DFT results

Task: estimate the r2SCAN+rVV10 result for a shorted capacitor of polar (Pca21) Hf0.5Zr0.5O2 (001) between Mo(110) electrodes (8 cation planes thick, ordered alloy, at -1% biaxial strain, bcc Mo strained to fit the film, abrupt single-domain model, polarization counted from cubic fluorite, at the interface that the polarization points toward) (remark: not checked against measurements).
Answer: areal number density of film Hf to electrode Mo contacts 14.2 per nm², shortest distance from a film hafnium atom to an electrode molybdenum atom 2.87 Å and ⟨d⟩ of Hf(film)–Mo(electrode) contacts 3.26 Å